First-principles data

At the DFT (r2SCAN) level, Pr3IrO7 (space group Cmcm, orthorhombic) shows an electron mass (along c) of 1.5 m_e, an electron mass (along a) of 7.3 m_e and an electron mass (along b) of 15 m_e.

According to DFT (r2SCAN), Cu2RhGa (space group F-43m, cubic) has an absorption of a small sphere in water (400 to 700 nm) of 24 μm²/μm³ and an absorption of a small sphere in water (700 to 1350 nm) of 6.0 μm²/μm³.